{"compound": "cadmium nitride (Cd3N2)", "space_group": "P-3m1", "method": "r²SCAN", "volume [Å³ per atom]": 15.1}
{"compound": "ordered Hf0.75Zr0.25N", "space_group": "P4/mmm", "method": "HSE06", "elastic constant C33 [GPa]": 582.4, "elastic constant C44 [GPa]": 131.0, "Poisson's ratio (Hill average)": 0.259, "longitudinal speed of sound in a polycrystal [km/s]": 6.397, "transverse speed of sound in a polycrystal [km/s]": 3.647, "elastic Debye temperature [K]": 532.6}
{"compound": "FePt4", "space_group": "C2/m", "method": "HSE06", "remark": "doubtful", "volume [Å³ per atom]": 14.8}
{"compound": "K2SrSnTe4", "space_group": "I-42m", "method": "r²SCAN", "lowest optical phonon at the zone centre (negative if imaginary) [cm⁻¹]": 50.06}
{"compound": "BaSrCuZn", "space_group": "R3m", "method": "HSE12+SOC", "volume [Å³ per atom]": 36.7}
{"compound": "ordered In0.5Ga0.5S", "space_group": "R3m", "system": "(0001)-plane biaxial strain: -3%", "method": "HSE06+D3(BJ)", "calculated smallest direct gap [eV]": 2.701}
{"compound": "tin dioxide (SnO2)", "space_group": "Ibam", "system": "at p = 6 GPa", "method": "r²SCAN+D3(BJ)", "lowest optical phonon at the zone centre (negative if imaginary) [cm⁻¹]": 94.44}
{"compound": "HgZn2Te3", "space_group": "C2", "method": "HSE06", "calculated smallest direct gap [eV]": 1.431}